Crystal; Symmetry; Method; Bulk resistivity at room temperature [uOhm cm]
LiCaSn; P-6m2; PBEsol + SOC; 61